{"formula": "Ti4MnMoNi2", "sg": "P4/mmm", "xc": "r2SCAN", "V/N [A^3/atom]": 13.9}
{"formula": "Si2CP4", "sg": "Aea2", "xc": "HSE06", "calculated energy band gap [eV]": 0.51}
{"formula": "GeSiCSn", "sg": "I212121", "case": "+1% uniaxial strain along [010]", "xc": "HSEsol", "calculated minimum direct band gap [eV]": 1.392}
{"formula": "rock-salt NaCl", "sg": "Fm-3m", "case": "biaxial ε∥ = +1.5%, (110) plane", "xc": "PBEsol", "average electron effective mass [m_0]": 0.39}
{"formula": "MnGaAl", "sg": "P4_2/mmc", "xc": "LDA", "density of states within about 0.2 eV of the Fermi energy [states/eV per atom]": 0.584, "spin polarization near the Fermi level [%]": 3.00, "maximum spin magnetic moment on a single atom [Bohr magnetons]": 1.367}
{"formula": "UCo4Sn", "sg": "F-43m", "xc": "PBEsol", "calculated energy band gap [eV]": 0.00}
{"formula": "Mn2AgSnS4", "sg": "I-42m", "xc": "v2-sregTM", "magnetization M [μB per atom]": 0.00}
{"formula": "Mn6SiC2F6", "sg": "P-31m", "xc": "r²SCAN+rVV10", "magnetization M [μB per atom]": 1.60}